{"compound": "Rb2PbHfSe4", "space_group": "No. 10", "method": "PET-OMat-S (machine-learned potential)", "lowest optical phonon at the zone centre (negative if imaginary) [cm⁻¹]": 15.19}
{"compound": "ordered Ta0.5Nb0.5As", "space_group": "No. 44", "system": "(001) biaxial strain, ε∥ = +2.4%, ε⊥ = 0", "method": "PET-OMat-S (machine-learned potential)", "lowest optical phonon at the zone centre (negative if imaginary) [cm⁻¹]": 124.5}
{"compound": "TiCo4Ni", "space_group": "No. 216", "method": "PBEsol", "lowest optical phonon at the zone centre (negative if imaginary) [cm⁻¹]": 59.30}
{"compound": "PdNi12Ag3", "space_group": "No. 123", "method": "EAM (force field)", "lowest optical phonon at the zone centre (negative if imaginary) [cm⁻¹]": 54.77}
{"compound": "ScCu2TaO6", "space_group": "No. 146", "method": "PBEsol", "remark": "doubtful", "lowest optical phonon at the zone centre (negative if imaginary) [cm⁻¹]": 100.6}
{"compound": "Mg2AlVO6", "space_group": "No. 146", "method": "PBEsol", "lowest optical phonon at the zone centre (negative if imaginary) [cm⁻¹]": 239.2, "mean electronic relative permittivity": 4.907, "long-wavelength refractive index (mean over directions)": 2.215, "birefringence (extraordinary less ordinary index)": -0.177}
{"compound": "MnPdNiGa", "space_group": "No. 119", "method": "PET-OMat-S (machine-learned potential)", "lowest optical phonon at the zone centre (negative if imaginary) [cm⁻¹]": 115.0}
{"compound": "Ti5Ir", "space_group": "P4/mmm", "method": "PET-OMAD-S (machine-learned potential)", "lowest optical phonon at the zone centre (negative if imaginary) [cm⁻¹]": 100.2}